Calculated properties

We ran PBE0 on Ti at the vanadium position (Ti_{V}) (site 1 of 3) in GaV3O8 (space group Cm) (11.1% Ti) and found that its cell spin magnetic moment is 5 μ_B and its highest spin moment of any atom is 1.041 μ_B. We ran PBEsol+SOC on Ag at the W position (AgW) in tetragonal WBaO4 (1 in 4) and found that its cell spin magnetic moment is 2.991 μ_B, its highest spin moment of any atom is 0.555 μ_B and its highest atom-resolved orbital moment m_L in absolute value is 0.011 μ_B.